Calculated properties

Task: estimate the r²SCAN result for a free-standing 0.67 nm thick (111) film of Ir (Fm3̄m, no. 225) (3-atomic-layer slab, ordered O adsorption on the top side at a coverage of 7.8 × 10¹⁴ atoms/cm²) (remark: magnetic here, unlike the bulk, perhaps spuriously).
Answer: vertical distance of oxygen above the slab's uppermost atom 1.25 Å and shortest O–Ir adsorbate–substrate distance 2.03 Å